Simulation summary

Q: What does HISS give for a phosphorus substitutional on hafnium in m-HfO₂ (net magnetization 0 μB (q = +1), 1 μB (q = 0), metastable geometry for q = 0) (remark: one charge is never the lowest (negative U); from an extrapolated curve; such values missed their lab check)?
A: The relaxation energy (charge 0, from the geometry of charge +1) is 1.25 eV and the Huang Rhys factor (charge 0, from the geometry of charge +1) is 40.

Q: What does DFT-r2SCAN give for a silicon divacancy in 4H-SiC in P6₃mc (first defect on the hexagonal (h) and second on the cubic (k) Si site, net magnetic moment 6 μB at q = -2 and 5 μB at q = -3, not the lowest-energy form but a metastable one at q = -2 and -3) (remark: the same atoms are lower as another defect; the pair isn't bound at some charges; such values missed their lab check)?
A: The relaxation energy (charge -2, from the geometry of charge -3) is 0.27 eV, the Huang Rhys factor (charge -2, from the geometry of charge -3) is 3.8, the effective phonon energy (charge -2, along the -2/-3 configuration coordinate) is 60 meV, the relaxation energy (charge -3, from the geometry of charge -2) is 0.24 eV, the Huang Rhys factor (charge -3, from the geometry of charge -2) is 3.1 and the effective phonon energy (charge -3, along the -2/-3 configuration coordinate) is 61 meV.

Task: estimate the DFT-r2SCAN result for a phosphorus substitutional on silicon adjacent to an oxygen monovacancy in quartz (SiO₂) in P3₂21 (net magnetization 1 μB (q = 0), 0 μB (q = -1), metastable geometry for q = -1) (remark: such values missed their lab check).
Answer: relaxation energy (charge 0, from the geometry of charge -1) 1.37 eV, Huang Rhys factor (charge 0, from the geometry of charge -1) 33, effective phonon energy (charge 0, along the 0/-1 configuration coordinate) 34 meV, relaxation energy (charge -1, from the geometry of charge 0) 1.45 eV, Huang Rhys factor (charge -1, from the geometry of charge 0) 32 and effective phonon energy (charge -1, along the 0/-1 configuration coordinate) 38 meV

Q: What does DFT-r2SCAN give for niobium on a lattice site in diamond cubic Si in Fd3̄m (net spin moment: 1 μB for charge 0, 2 μB for charge -1) (remark: such values missed their lab check)?
A: The relaxation energy (charge 0, from the geometry of charge -1) is 0.03 eV, the Huang Rhys factor (charge 0, from the geometry of charge -1) is 1.1, the effective phonon energy (charge 0, along the 0/-1 configuration coordinate) is 26 meV, the relaxation energy (charge -1, from the geometry of charge 0) is 0.03 eV, the Huang Rhys factor (charge -1, from the geometry of charge 0) is 1.1 and the effective phonon energy (charge -1, along the 0/-1 configuration coordinate) is 26 meV.